At the SG4 level, ZrAgGa$_2$ in P4/mmm, #123 (under an applied pressure of 1.5 GPa) shows a near-Fermi-level density of states (DOS, window half-width ≈ 0.2 eV) of 0.349 states/eV per atom and a mean carrier speed at the Fermi energy of 6.393 10⁵ m/s.

According to WC, antiperovskite Co$_4$N (uniaxial strain ∥ [111]: +2%) has a magnetization M of 1.24 Bohr magnetons per atom.

According to MS0, ordered NbW$_{0.5}$Mo$_{0.5}$ in Fm-3m, #225 has a mean atomic volume of 16.5 Å^3/atom.

According to HSE06, CdSiN$_2$ in I-42d, #122 (under an applied pressure of 6 GPa) has a calculated minimum direct energy gap of 3.851 eV.